Computed values

According to PBEsol, rhombohedral Li₂AuAgCd₄ (R3m) has a mean atomic volume of 17.6 Å3/atom. At the PBE level, cubic TmMn₁₂Fe (Fm-3c) shows a mean atomic volume of 12.2 Å3/atom.